Calculated properties

| formula | system | theory | remark | Ir 4f7/2 core-level binding energy relative to E<sub>F</sub> (calibrated against one experimental peak) [eV] | Ir 4f7/2 BE shift from the substrate signal [eV] |
|---|---|---|---|---|---|
| bare Ir(111) | surface Ir atom (bonded to 9 Ir, and to Cl of the adsorbate; level with the adsorbate-free surface's top heavy atom; one of 3 alike) beside the adsorbed product of the step MoO2Cl2 → MoO2Cl* + Cl*, coverage 0.98 per nm² | PBEsol ΔSCF on r2SCAN+rVV10 geometries | its lab check passed, but had no case like this; the product may have lower forms | 60.47 | -0.33 |